First-principles data

wurtzite AlN (space group P63mc), C on N's site next to Hf on Al's site, charge +1, spin 1/2, about C3v symmetry, nucleus: Al with 4 N at 1.88 to 1.95 Å, 7.05 Å from the atom with the most spin
functional: r2SCAN on HSE06 geometries
²⁷Al quadrupolar coupling constant: 4.97 MHz
net spin within the atom's Voronoi cell: 0.001 electrons